| Crystal | System | Functional | Remark | In 1s binding energy shift without final-state effects, relative to the In average in the defect-free film [eV] | In 1s binding energy shift in the initial-state approximation, relative to the same atom without the defect [eV] |
|---|---|---|---|---|---|
| amorphous indium gallium zinc oxide with an atomic ratio of In:Ga:Zn = 10:1:1 | In atom (with a share of the trapped electrons; neighbours O at 2.14, 2.15, 2.17 and 2.30 Å; nearest metal In at 3.00 Å; 1.72 Å from the defect) at an O vacancy (charge 0; the missing O was bonded to 4 In; nearest metals In at 1.7 Å, In at 2.0 Å, In at 2.5 Å, In at 2.9 Å and Zn at 3.7 Å) | r²SCAN | not checked against measurements; a learned potential made the glass; with the core hole its sign may differ | 0.40 | 0.40 |
| amorphous indium gallium oxide with an atomic In:Ga ratio of 2:1 | In atom (bonded to 4 O and 1 H; to 5 O without the defect; 1.97 Å from the defect) at interstitial H (charge -1; as H on metal; nearest metals In at 1.9 Å, In at 2.0 Å, In at 2.3 Å, Ga at 3.2 Å and In at 3.3 Å) | r²SCAN | not checked against measurements; a learned potential made the glass; usually not the lowest form at this charge; without the cell's charged background, about 0.2 eV higher per unit of positive charge; with the core hole its sign may differ | 0.29 | -0.29 |
| amorphous indium gallium zinc oxide with an atomic ratio of In:Ga:Zn = 3:2:1 | In atom (bonded to 4 O; 3.36 Å from the defect) at an O vacancy (charge 0; the missing O was bonded to 2 In, 1 Ga and 1 Zn; nearest metals In at 1.7 Å, Ga at 1.8 Å, Zn at 2.2 Å, In at 2.4 Å and In at 3.4 Å) | r²SCAN | not checked against measurements; a learned potential made the glass; with the core hole its sign may differ | 0.26 | 0.02 |
| amorphous indium zinc oxide with an atomic In:Zn ratio of 5:1 | In atom (bonded to 5 O and 1 H; to 6 O without the defect; 2.09 Å from the defect) at an O vacancy holding two H (charge +2; as one H on metal and a hydroxyl; the missing O was bonded to 3 In; nearest metals In at 1.9 Å, In at 2.2 Å, In at 2.7 Å, In at 3.1 Å and In at 3.3 Å) | r²SCAN | not checked against measurements; a learned potential made the glass; without the cell's charged background, about 0.2 eV higher per unit of positive charge; with the core hole its sign may differ | 0.65 | 0.22 |
| amorphous indium gallium zinc oxide with an atomic ratio of In:Ga:Zn = 3:1:1 | In atom (neighbours O at 2.09, 2.26, 2.27, 2.29, 2.31 and 2.34 Å; nearest metal Ga at 3.08 Å; 3.84 Å from the defect) at an O vacancy (charge +2; the missing O was bonded to 2 In and 1 Ga; nearest metals Ga at 1.8 Å, In at 2.0 Å, In at 2.5 Å, In at 3.4 Å and Zn at 3.5 Å) | r²SCAN | not checked against measurements; a learned potential made the glass; includes a lasting rearrangement of the glass; without the cell's charged background, about 0.2 eV higher per unit of positive charge; with the core hole its sign may differ | 0.92 | 0.47 |
| amorphous In2O3 | In atom (bonded to 5 O; 3.08 Å from the defect) at interstitial H (charge -1; as H on metal; nearest metals In at 1.8 Å, In at 2.0 Å, In at 2.9 Å, In at 3.1 Å and In at 3.1 Å) | r²SCAN | not checked against measurements; a learned potential made the glass; usually not the lowest form at this charge; includes a lasting rearrangement of the glass; without the cell's charged background, about 0.2 eV higher per unit of positive charge; with the core hole its sign may differ | 0.05 | 0.18 |
| amorphous indium gallium oxide with an atomic In:Ga ratio of 1:1 | In atom (neighbours O at 2.11, 2.14, 2.29, 2.31 and 2.35 Å; H at 1.80 Å; nearest metal Ga at 3.19 Å; 1.8 Å from the defect) at two interstitial H from a split H2 (charge 0; as one H on metal and a hydroxyl; the metals nearest to either H are In at 1.8 Å, Ga at 2.3 Å, In at 2.7 Å, In at 2.7 Å and In at 2.8 Å) | r²SCAN | not checked against measurements; a learned potential made the glass; with the core hole its sign may differ | -0.15 | -0.52 |
| amorphous indium gallium zinc oxide with an atomic ratio of In:Ga:Zn = 4:1:1 | In atom (bonded to 6 O; to 7 O without the defect; 2.66 Å from the defect) at an O vacancy (charge 0; the missing O was bonded to 4 In; nearest metals In at 1.6 Å, In at 1.9 Å, In at 2.0 Å, In at 2.7 Å and In at 3.6 Å) | r²SCAN | not checked against measurements; a learned potential made the glass; with the core hole its sign may differ | -0.10 | 0.03 |
| amorphous indium zinc oxide with an atomic In:Zn ratio of 2:1 | In atom (bonded to 5 O; 3.69 Å from the defect) at an O vacancy (charge 0; the missing O was bonded to 1 In and 2 Zn; nearest metals Zn at 1.7 Å, In at 1.8 Å, Zn at 2.4 Å, In at 3.5 Å and In at 3.5 Å) | r²SCAN | not checked against measurements; a learned potential made the glass; includes a lasting rearrangement of the glass; with the core hole its sign may differ | 0.06 | -0.30 |